DFT results

According to r²SCAN-D4//ωB97X-D3(BJ), the gas-phase ion-pair formation e⁻ + SiPh(OMe)2 → Si(OMe)2⁺ + Ph⁻ + e⁻ (remark: not checked against measurements) has a thermochemical threshold energy at 0 K of 9.63 eV.